Computed values

We ran PBE0-1/3 on MnPtS4 (P2/m) and found that its net spin moment is 0.50 μB/atom.

We ran r2SCAN on a slab cut parallel to the (101) plane of Rh5Al intermetallic (about 11 Å thick ({331} on the underlying cubic axes), with Co for the outermost Rh) and found that its net spin moment is 0.48 μB/atom.

We ran HSE06 on the (010) surface of Rh6NiAl5 intermetallic (Cmmm) (18.8 Å film) and found that its net spin moment is 0.15 μB/atom.

We ran r2SCAN on MnCrPt6 intermetallic (P4/mmm) and found that its net spin moment is 0.94 μB/atom.

We ran PBEsol on a (10-11) film of BaFe2H6 (about 9 Å thick (on the ordered crystal's own axes)) and found that its net spin moment is 0.54 μB/atom.

When the (010) surface of NiWO4 (P2/c) (11.2 Å film) is calculated with PBEsol (remark: not the ground state), the net spin moment is 0.33 μB/atom.

When a sheet of HfTiV2Se8 (C2/m) (2 layers) is calculated with r2SCAN+D3(BJ), the net spin moment is 0.20 μB/atom.

We ran PBEsol on the (110) zircon-type thulium vanadate surface (7.5 Å film) and found that its net spin moment is 0.33 μB/atom.

When the (101) NdZnAsO surface (P4/nmm) (3.6 Å film) is calculated with HSE06, the net spin moment is 0.75 μB/atom.

When the (10-10) surface of Pd5Ni intermetallic (R32) (6.7 Å film) is calculated with vdW-DF2, the net spin moment is 0.45 μB/atom.

We ran HSE06 on the (11-20) surface of CoOsF6 (cobalt osmium fluoride) (R-3) (10.4 Å film) and found that its net spin moment is 0.62 μB/atom.

When the (100) surface of TiFe2Co5 intermetallic (I4/mmm) (9.6 Å film) is calculated with optPBE-vdW (remark: doubtful), the net spin moment is 1.47 μB/atom.

We ran BEEF-vdW on Mn2PdPtTe8 (manganese palladium platinum telluride) (C2/m) and found that its net spin moment is 0.42 μB/atom.

We ran HSE06 on an atomically thin sheet of MnPt3O8 (manganese platinum oxide) (R-3m) (2 layers) (remark: not the ground state) and found that its net spin moment is 0.25 μB/atom.

When the (010) surface of Rh2Ni intermetallic (Pmmn) (9.2 Å film) is calculated with r2SCAN+rVV10 (remark: doubtful), the net spin moment is 0.64 μB/atom.

When the (001) surface of CrIrCo2 intermetallic (Cmcm) (8.0 Å film) is calculated with PBEsol (remark: doubtful), the net spin moment is 0.27 μB/atom.

When the (010) surface of Hf2CrN3 (Immm) (8.9 Å film) is calculated with WC, the net spin moment is 0.39 μB/atom.

We ran PBEsol on the (110) surface of Cs2KCrBr6 (Fm-3m) (15.7 Å film) and found that its net spin moment is 0.30 μB/atom.

When a sheet of CrGe2F6 (P-1) (1 layer) is calculated with r2SCAN+rVV10, the net spin moment is 0.44 μB/atom.

When RbTiSe2 (rubidium titanium selenide) (C2/c) is calculated with LDA, the net spin moment is 0.25 μB/atom.

We ran BLYP on Co2PdNi (I-4m2) and found that its net spin moment is 1.13 μB/atom.

We ran HSE06 on ErNiC2 (erbium nickel carbide) (Amm2) and found that its net spin moment is 0.76 μB/atom.

When the (100) surface of Co7Cu (Imm2) (6.1 Å film) is calculated with PBEsol, the net spin moment is 1.51 μB/atom.

When the (110) surface of HfCrRuAl intermetallic (F-43m) (11.0 Å film) is calculated with r2SCAN+SOC, the net spin moment is 0.77 μB/atom.

When the (11-20) surface of CoPd4Ni3 intermetallic (P3m1) (5.3 Å film) is calculated with r2SCAN, the net spin moment is 0.74 μB/atom.

We ran PBEsol on the (100) surface of Co3Ag2Al intermetallic (C2/m) (8.1 Å film) and found that its net spin moment is 0.77 μB/atom.

We ran HSE06 on a slab cut parallel to the (10-10) plane of Zr6PdSe2 (zirconium palladium selenide) (about 13 Å thick (on the ordered crystal's own axes), with Ti for the outermost Zr) and found that its net spin moment is 0.26 μB/atom.

When BaMnP2S8 (P-3) is calculated with HSE06, the net spin moment is 0.25 μB/atom.

We ran HSE06 on the (001) surface of Y3Fe4Ga4 intermetallic (I-43m) (7.3 Å film) and found that its net spin moment is 0.94 μB/atom.

When HfZr5FeNi intermetallic (Fmm2) is calculated with PBEsol, the net spin moment is 0.04 μB/atom.

We ran LDA on the (001) γ-lithium iron(III) oxide surface (6.1 Å film) and found that its net spin moment is 0.99 μB/atom.

When the (110) surface of RuFeIr4 intermetallic (Pmmm) (8.7 Å film) is calculated with r2SCAN, the net spin moment is 0.45 μB/atom.